Formula & Space group & Theory & Vibrational contribution to the free energy at 50 K [meV atom⁻¹] & Vibrational contribution to the free energy at 100 K [meV atom⁻¹] & Vibrational contribution to the free energy at 200 K [meV atom⁻¹] & Vibrational contribution to the free energy at 298 K [meV atom⁻¹] & Vibrational contribution to the free energy at 600 K [meV atom⁻¹] & Vibrational contribution to the free energy at 1000 K [meV atom⁻¹] \\
\hline
monoclinic Cd$_2$PCl$_2$ & #14 & DFT (r2SCAN) & 28 & 22 & -3 & -39 & -191 & -452 \\
orthorhombic BeGeN$_2$ & #33 & DFT (r2SCAN) & 101 & 101 & 97 & 90 & 37 & -84 \\
orthorhombic V$_2$C & #60 & DFT (r2SCAN) & 73 & 73 & 66 & 52 & -24 & -180 \\
rhombohedral NiPtO$_3$ & #148 & r2SCAN+U & 72 & 71 & 63 & 49 & -30 & -189 \\